DFT results

Task: estimate the r2SCAN result for a neutral interstitial hydrogen atom in TiMo8 intermetallic (I4/mmm) (27-atom cell).
Answer: D(E) averaged from about 0.4 eV below to about 0.4 eV above EF 0.521 states/eV per atom

Task: estimate the HSEsol result for Y4CuIn intermetallic (P2_1/m).
Answer: D(E) averaged from about 0.4 eV below to about 0.4 eV above EF 0.625 states/eV per atom